HSE06 on r2SCAN geometries run on amorphous gallium-zinc oxide (1:1 Ga:Zn), O atom (bonded to 2 Ga and 1 Zn; 3.25 Å from the defect) at interstitial H (charge -1; as a hydroxyl; nearest metals Zn at 2.3 Å, Ga at 2.3 Å, Ga at 2.5 Å, Ga at 3.2 Å and Zn at 3.3 Å) (remark: such values missed their lab check; a learned potential made the glass; it may ionize in a larger cell; metals trap two of the electrons, and in HSE06 such forms are almost never as stable as charge +1; includes a lasting rearrangement of the glass) finished: ¹⁷O quadrupole coupling C_Q (eQV_zz/h) = 4.84 MHz
optB88-vdW//r2SCAN+rVV10 run on clean (110) facet of W, reaction Ta(NtBu)(NMe2)3 → Ta(NtBu)(NMe2)2* + NMe2* (Ta(NtBu)(NMe2)3 = (tert-butylimido)tris(dimethylamido)tantalum) at a full inhibitor layer of butanethiol (bound by BuSH → C4H9* + S* + ½ H2; 2.7 per nm²), less one molecule per cell,, 1.48 nm² cell (remark: not checked against measurements; a higher saddle may lie on the way; the inhibitors move aside, over an unknown barrier) finished: apparent activation energy relative to the separated reactants = -1.06 eV, E_a from the adsorbed state = -0.05 eV, increase in TS energy caused by the inhibitor, relative to the uninhibited surface, each at its best site = 2.66 eV
HSE06 on r2SCAN geometries run on amorphous oxide with a metal composition of In:Ga:Zn = 2:2:1, O atom (bonded to 2 In and 2 Ga; 2.41 Å from the defect) at interstitial H (charge -1; as H on metal; nearest metals In at 2.0 Å, Ga at 2.1 Å, In at 2.2 Å, Ga at 2.6 Å and Ga at 3.0 Å) (remark: such values missed their lab check; a learned potential made the glass; usually not the lowest form at this charge) finished: ¹⁷O quadrupole coupling C_Q (eQV_zz/h) = 2.66 MHz
DD-r2SCAN run on corundum (Al2O3), S on the O site, net spin 1 μB at charge +1 and 0 μB at charge 0 (remark: one charge is never the lowest (negative U); such values missed their lab check) finished: structural relaxation energy of the q = +1 state from the atomic positions of the q = 0 state = 1.24 eV, electron–phonon coupling strength (Huang–Rhys factor) in charge state +1, from the geometry of charge state 0 = 17, effective phonon energy at charge +1, +1/0 configuration coordinate = 62 meV, structural relaxation energy of the q = 0 state from the atomic positions of the q = +1 state = 1.33 eV, electron–phonon coupling strength (Huang–Rhys factor) in charge state 0, from the geometry of charge state +1 = 18, effective phonon energy at charge 0, +1/0 configuration coordinate = 67 meV